Calculated properties

According to HSE06, a neutral B monovacancy (V(B)) (site 2 of 2) in InB₄Sb₅ in Cm (simulation box of 30 atoms) has an average DOS within approximately ±0.4 eV of the Fermi level of 0.173 states/eV per atom. According to r2SCAN, the (110) facet of ZrIrNiAl in F4̄3m (t_film = 4.4 Å) has an average nearest-neighbor distance of 2.541 Å, a slab thickness between the outermost nuclei of 2.496 Å and a smallest interatomic separation of 2.518 Å. According to HSE06, a W-on-Ta substitution (W(Ta)) in TaNbMoP₃ in P3m1 (1-in-4 replacement) (remark: doubtful: it includes the strain energy of another functional's geometry) has a substitution energy of 1.15 eV. According to DD-RSH-CAM, a neutral Zn-on-Cd antisite defect (Zn(Cd)) in Cd₃ZnSe₄ in P4̄3m (simulation box of 32 atoms) has a computed largest spacing between adjacent energy levels near the Fermi level of 1.782 eV and a computed energy of the lowest unoccupied state relative to the highest occupied state of 1.782 eV. At the r2SCAN level, a neutral Se monovacancy (V(Se)) in PbSe in P3̄m1 (simulation box of 36 atoms) shows an average outward movement of the atoms coordinating the defect site of -0.125 Å. According to rMS-RPBEl, VW₂GeSi₅ in I4mm (remark: doubtful: it includes the strain energy of another functional's geometry) has an E_form of -0.31 eV per atom. According to r²SCAN+D3(BJ), Hf5Ti2C7 in P-1 has an average DOS within approximately ±0.4 eV of the Fermi level of 0.135 states/eV per atom. At the r2SCAN level, a (010) slab of MgCdZnTe₃ (ca. 9 Å thick, in the ordered crystal's own setting) shows a VBM depth below vacuum of 5.71 eV. According to r²SCAN+rVV10, a 2D sheet of Te₂As₂S in R3̄m (thickness of 3 layers) has a directionally averaged hole effective mass (harmonic mean) of 0.896 mₑ. According to PET-OMat-S (machine-learned potential), a neutral Co vacancy (12-fold site) in Co6ZrSi4 in P-6m2 (33-atom cell, from the pure elements) has a ΔEf of 1.74 eV. At the vdW-DF-cx level, the (110) facet of Ca₃AgIn₂ in P4/mmm (t_film = 13.1 Å) (remark: doubtful: it includes the strain energy of another functional's geometry) shows a surface energy of 0.79 J m⁻². At the HSE06 level, the (010) facet of Ga₃AlBAs₅ in Cm (t_film = 7.7 Å) shows a CBM depth below vacuum of 4.02 eV. According to HISS, the (010) surface of CdZn4Se2Te3 in Cm (8.5 Å film) has a computed bandgap energy of 2.90 eV. At the r²SCAN+D3(BJ) level, neutral interstitial Y (Yᵢ) in BaY₂O₄ in Fd3̄m (simulation box of 28 atoms) (remark: doubtful: the cell, or its vacuum, may be too small for this result) shows a computed largest spacing between adjacent energy levels near the Fermi level of 2.757 eV. According to PBEsol, ScHfCo₂ in P4/mmm has a C12 of 91.77 GPa, a C13 of 84.37 GPa, a C33 of 238.7 GPa, a C44 of 61.43 GPa, a largest atomic spin magnetic moment of 0.722 μB and a Hill-averaged Poisson ratio of 0.289. At the HSE06+D3(BJ) level, a 2D sheet of NbMn₂S₆ in C2/m (layer count 1) (remark: doubtful: the cells may be in different spin or electronic states, so their differences needn't come from the stated change) shows an average DOS within approximately ±0.2 eV of the Fermi level of 0.221 states/eV per atom and a spin polarization ratio near the Fermi energy of 46.92 %. At the PBEsol level, the (101̄0) facet of Cu₂FeAlO₄ in P3̄m1 (t_film = 9.8 Å) (remark: doubtful: the run may have ended in a false, metastable or unconverged electronic or spin state) shows a work function Φ of 4.60 eV. At the r2SCAN level, the (110) facet of CaY₂Ru in P4/mmm (t_film = 4.8 Å) shows a work function Φ of 3.10 eV. At the PET-OMAD-S+D3(BJ) (machine-learned potential) level, Zn substituting for Ga in In2Ga2AlSb5 in I-4m2 (1 in 6) shows a substitution energy of 0.47 eV. According to PBEsol, the (112̄0) facet of InGa₄AsSb₄ in R3m (t_film = 8.6 Å) has a VBM depth below vacuum of 4.65 eV. According to r²SCAN+SOC, an I-on-Cl substitution (I(Cl)) (1-fold site) in K₂NbCl₆ in P4/mnc (1-in-24 replacement) has a substitution energy of 1.13 eV. According to PET-OMAD-S (machine-learned potential), a Mo-on-Ti substitution (Mo(Ti)) (14-fold site) in Ti₁₀Sn₇ in P3̄1m (1-in-20 replacement) has a substitution energy of 0.82 eV. According to PET-OMat-S (machine-learned potential), a neutral Hf-on-Cu antisite defect (Hf(Cu)) in HfTiNi₂Cu₂Ga₂ in P4̄m2 (32 atoms per supercell, pure elements as reference) has a ΔEf of 1.50 eV. At the PBEsol level, a neutral As vacancy (site 2 of 5) in In4Al2PAs5 in P3m1 (36-atom cell) (remark: doubtful) shows a M_tot per cell of 0.250 μB and a largest atomic spin magnetic moment of 0.014 μB.